r2SCAN meta-GGA predicts that SrTa₂O₆ [C2/m, No. 12] has a mean bond length at the Ta site for 6-fold coordination of 2.022 angstrom.
r²SCAN+D3(BJ) gives Zr₂TaNbSe₄Te₄ [C2/m, No. 12] a mean bond length at the Ta site for 6-fold coordination of 2.795 angstrom and a mean bond length at the Nb site for 6-fold coordination of 2.806 angstrom.
r2SCAN meta-GGA predicts that Ta₅Nb₃N₈ [Amm2, No. 38] has a mean bond length at the Ta site for 6-fold coordination of 2.207 angstrom.
HSE06 hybrid DFT gives Ga₄TaNb₃O₁₆ [C2, No. 5] a mean bond length at the Ta site for 6-fold coordination of 1.994 angstrom and a mean bond length at the Nb site for 6-fold coordination of 1.993 angstrom.